Computed values

r²SCAN run on Si at the [1-100](11-23) STGB in hcp Ru (tilt axis [1-100], boundary plane (11-23)), most stable site, one solute atom per 0.83 nm² finished: d_min(Si-Ru) at the Si solute = 2.45 angstrom, net atomic charge of the Si solute (Bader) = 0.51 e, Voronoi atomic volume of segregated Si = 14.1 Å^3